DFT results

Task: estimate the HSE12s result for a neutral gallium-on-gold antisite defect in Ca₃Au₂Ga₇ (C2/m) (supercell of 36 atoms).
Answer: near-Fermi-level density of states (DOS, window half-width ≈ 0.4 eV) 0.283 states/eV per atom

Q: What does TASK give for Ti substituting for Si in FeSi2 (P4/mmm) (1 in 16)?
A: The near-Fermi-level density of states (DOS, window half-width ≈ 0.4 eV) is 0.372 states/eV per atom.

Task: estimate the r2SCAN result for a scandium dopant on a molybdenum site in cubic perovskite BaMoO₃ (Pm-3m) (1 out of 8).
Answer: near-Fermi-level density of states (DOS, window half-width ≈ 0.4 eV) 0.332 states/eV per atom

Q: What does HSE06 give for a zirconium dopant on a lanthanum site in LaPtBN (P4/nmm) (1 out of 8)?
A: The near-Fermi-level density of states (DOS, window half-width ≈ 0.4 eV) is 0.213 states/eV per atom.

Q: What does MS1 give for an arsenic dopant on an aluminum site in Ta₂AlC MAX phase (1 out of 8)?
A: The near-Fermi-level density of states (DOS, window half-width ≈ 0.4 eV) is 0.366 states/eV per atom.

Task: estimate the LDA result for Sn3Ge3Si2 (Pm).
Answer: near-Fermi-level density of states (DOS, window half-width ≈ 0.4 eV) 0.083 states/eV per atom

Task: estimate the r2SCAN result for neutral hydrogen in an interstitial position in Ge₄Si₁₁C (Cm) (supercell of 32 atoms).
Answer: near-Fermi-level density of states (DOS, window half-width ≈ 0.4 eV) 0.077 states/eV per atom

Task: estimate the HISS result for NbIrNi₄ (F-43m).
Answer: near-Fermi-level density of states (DOS, window half-width ≈ 0.4 eV) 0.623 states/eV per atom

Task: estimate the r2SCAN result for VRuNiGa (I-4m2).
Answer: near-Fermi-level density of states (DOS, window half-width ≈ 0.4 eV) 0.653 states/eV per atom

Q: What does r2SCAN give for a ruthenium dopant on an iron site (site 1 of 4) in Fe₉CoPt₂ (P4/mmm) (1 out of 18) (remark: doubtful: it relaxed to a cell whose proportions differ from the given one's by over 8%)?
A: The near-Fermi-level density of states (DOS, window half-width ≈ 0.4 eV) is 0.565 states/eV per atom, the spin polarization ratio near the Fermi energy is -50.34 %, the net magnetic moment of the simulation cell (spin only) is 56.49 μB and the maximum site-projected spin moment is 3.120 μB.

Task: estimate the rev-vdW-DF2 result for Sb substituting for Nb (3-fold site) in Nb2W2S7Te (P3m1) (16.7% Sb).
Answer: near-Fermi-level density of states (DOS, window half-width ≈ 0.4 eV) 0.346 states/eV per atom

Q: What does r2SCAN give for Ag substituting for Rh in Sc4Rh2CoZn (R-3m) (1 in 8)?
A: The near-Fermi-level density of states (DOS, window half-width ≈ 0.4 eV) is 0.517 states/eV per atom.